First-principles data

Y2Rh2Zn(010) slab (No. 71), d_slab = 11.6 Å
functional: DFT-PBEsol
surface energy: 1.63 J/m²

Ga2Al3As3Sb2(010) slab (No. 44), d_slab = 8.3 Å
functional: DFT-HSE06
surface energy: 0.64 J/m²

RbK2Cl3 (Immm), (010) surface, 12.7 Å film
functional: TPSS
remark: doubtful: it includes the strain energy of another functional's geometry
surface energy: 0.08 J/m²

Hf2Ta2C3(11-20) slab (No. 160), d_slab = 4.8 Å
functional: BEEF-vdW
remark: doubtful: it includes the strain energy of another functional's geometry
surface energy: 3.22 J/m²